First-principles data

PBE run on Al₂PAs (R3m), (11-20) surface, 7.9 Å thick film finished: ionization potential = 5.55 eV
PET-OMat-S (machine-learned potential) run on wurtzite AlSb, (10-10) surface, 3.8 Å thick film finished: surface energy = 0.42 J/m2
PBEsol run on B20 CoGe (P213), neutral Ge vacancy, 32-atom cell (remark: doubtful: the moment doesn't fit the electron count, so bands are partly filled on this k-mesh) finished: theoretical gap between filled and empty levels = 0.000 eV
MACE-MPA-0 (machine-learned potential) run on Ni3GeSi2 (Pmmn) finished: formation energy = -0.35 eV/atom
r2SCAN run on SrSi₂ (P4₃32), (001) surface, 8.1 Å thick film (remark: doubtful) finished: work function = 3.52 eV
r2SCAN+D3(BJ) run on NbMo₃S₈ (Pmm2), bismuth-on-molybdenum substitution (Bi_Mo) (site 1 of 3), 1 of 6 replaced finished: lattice constant a = 3.318 Å, lattice constant b = 12.04 Å, lattice constant c = 5.751 Å, mean distance from the doped site to its 6 nearest neighbours = 2.630 Å, change in volume per atom = 5.562 %
PBE run on Nb₂CN (R-3m), (11-20) surface, 9.4 Å thick film finished: density of states within about 0.2 eV of the Fermi level = 0.483 states/eV per atom
PBE+U run on chalcopyrite CuGaSe₂, (110) surface, 10.0 Å thick film finished: surface energy = 0.34 J/m2